Calculated properties

Compound  System  Functional  Minimum O(molecule)–Cu(surface) distance [Å]  h(Ru) of the precursor above the uppermost heavy atom of the unperturbed layer [Å]  net Bader charge on the adsorbed molecule [e]
bare Cu(111)  RuO4 adsorbed on a full inhibitor layer of trichloro(propyl)silane (bound by Si(nPr)Cl3 → SiC3H7Cl2* + Cl*; 2.0 per nm²), less one molecule per cell,, 1.48 nm² cell  r²SCAN+rVV10  1.93  -1.8  -1.98